{"formula": "ordered Sn0.25Si0.75", "sg": "Imm2", "case": "uniaxial strain ε = -0.8% along [001]", "xc": "CHGNet 0.3.0 (machine-learned potential)", "lowest optical-branch frequency at the BZ center (negative for an imaginary mode) [cm⁻¹]": 36.28}
{"formula": "ZrSrO2Te", "sg": "P4mm", "xc": "r2SCAN", "electron band mass [m₀]": 0.42}
{"formula": "ordered Mg0.75Zn0.25Se0.5Te0.5", "sg": "Amm2", "xc": "PBEsol", "remark": "without LO-TO splitting", "highest-frequency Γ mode without LO–TO splitting [cm⁻¹]": 297}
{"formula": "AlZn3", "sg": "C2/m", "case": "+2% (010) biaxial strain, out-of-plane dimension fixed", "xc": "SevenNet-0 (machine-learned potential)", "remark": "without LO-TO splitting", "highest-frequency Γ mode without LO–TO splitting [cm⁻¹]": 170}
{"formula": "Ga2CdTi", "sg": "P4/mmm", "xc": "PET-OMat-S (machine-learned potential)", "volume per atom [Å³/atom]": 17}
{"formula": "Ba2CN2BrI", "sg": "Cm", "xc": "DD-r2SCANH", "calculated VBM–CBM gap [eV]": 6.2}
{"formula": "ordered CsLiMg0.5Zn0.5S2", "sg": "C222", "xc": "PBE0", "incompressibility [GPa]": 29}
{"formula": "AcNaSbH", "sg": "P-6m2", "xc": "r2SCAN", "remark": "without LO-TO splitting", "highest-frequency Γ mode without LO–TO splitting [cm⁻¹]": 848}
{"formula": "ordered Sn0.5Ge0.5", "sg": "F-43m", "case": "+1.5% equibiaxial strain in (001)", "xc": "PBEsol", "density of states within about 0.2 eV of the Fermi energy [states/eV per atom]": 0.059, "strain energy per atom [meV/atom]": 3.288, "half-trace of the in-plane stress tensor (compression negative) [GPa]": 1.163}
{"formula": "IrNiCuAl3", "sg": "P4mm", "xc": "HSE06", "E_form [eV atom⁻¹]": -0.7}
{"formula": "B3PAsSb", "sg": "Imm2", "case": "under an applied pressure of 9 GPa", "xc": "r2SCAN", "volume per atom [Å³/atom]": 14}
{"formula": "ordered Ti0.5Zr0.5B", "sg": "Amm2", "xc": "LDA", "density of states within about 0.2 eV of the Fermi energy [states/eV per atom]": 0.729, "average vF [10⁵ m/s]": 3.061}